Crystal; Space group; Theory; Mean atomic volume [Å³ per atom]
HgGe2SnTe4; Cmmm; r2SCAN; 28.4